## SnS2, sheet
DFT-PBEsol results
mean 2D Young's modulus: 70.40 N/m

## AsNbSe4, 2D slab
DFT-PBEsol results
mean 2D Young's modulus: 49.54 N/m

## Sb2Te3, sheet
DFT-PBE results
mean 2D Young's modulus: 56.15 N/m

## WSe2 (tungsten(IV) selenide), 2D slab
DFT-PBEsol results
mean 2D Young's modulus: 126.1 N/m

## In2SeS, sheet
PET-OMAD-S (machine-learned potential) results
mean 2D Young's modulus: 47.91 N/m

## Tl2S (dithallium sulfide), 2D slab
DFT-r2SCAN results
mean 2D Young's modulus: 14.89 N/m

## HfSSe, sheet
PET-MAD-S 1.6+D3(BJ) (machine-learned potential) results
mean 2D Young's modulus: 69.89 N/m

## FeI2, sheet
MACE-MPA-0 (machine-learned potential) results
mean 2D Young's modulus: 23.22 N/m

## Y2S3 (diyttrium trisulfide), 2D slab
PET-OMat-S+D3(BJ) (machine-learned potential) results
mean 2D Young's modulus: 74.53 N/m

## SiTe2 (silicon ditelluride), 2D slab
SevenNet-l3i5 (machine-learned potential) results
mean 2D Young's modulus: 32.18 N/m

## GeS4Sb2, 2D slab
PET-OMAD-S (machine-learned potential) results
mean 2D Young's modulus: 63.01 N/m

## ZrTe2, sheet
CHGNet 0.3.0 (machine-learned potential) results
mean 2D Young's modulus: 14.63 N/m

## WTe2 (tungsten(IV) telluride), 2D slab
RPBE results
mean 2D Young's modulus: 81.05 N/m

## GeTe (germanium(II) telluride), 2D slab
SevenNet-0 (machine-learned potential) results
mean 2D Young's modulus: 24.79 N/m

## ordered MoS1.5Se0.5, 2D slab
Stillinger-Weber (force field) results
mean 2D Young's modulus: 96.74 N/m

## MoSeTe, 2D slab
DFT-PBE results
mean 2D Young's modulus: 96.73 N/m

## SSeZr, 2D slab
PET-MAD-S 1.6 (machine-learned potential) results
mean 2D Young's modulus: 70.15 N/m

## SSeTi, 2D slab
DFT-PBEsol results
mean 2D Young's modulus: 75.23 N/m

## SnCl2 (tin dichloride), 2D slab
SCAN results
mean 2D Young's modulus: 18.74 N/m

## ordered In0.5Ga0.5S, 2D slab
PBE+D3 results
mean 2D Young's modulus: 63.90 N/m

## MoSe2, sheet
DFT-PBEsol results
mean 2D Young's modulus: 114.3 N/m

## BiSbTe3, sheet
DFT (LDA) results
mean 2D Young's modulus: 59.99 N/m

## SSeW, 2D slab
PET-MAD-S 1.6 (machine-learned potential) results
mean 2D Young's modulus: 126.5 N/m

## InGaSe2, sheet
DFT (LDA) results
mean 2D Young's modulus: 62.66 N/m

## GeBi2STe3, sheet
DFT (LDA) results
mean 2D Young's modulus: 81.47 N/m

## LaOCl (lanthanum oxide chloride), 2D slab
PET-MAD-S 1.6+D3(BJ) (machine-learned potential) results
mean 2D Young's modulus: 91.23 N/m

## ordered W0.5Mo0.5Te2, 2D slab
DFT-PBEsol results
mean 2D Young's modulus: 91.48 N/m

## ordered W0.5Mo0.5Se2, 2D slab
DFT-PBEsol results
mean 2D Young's modulus: 119.5 N/m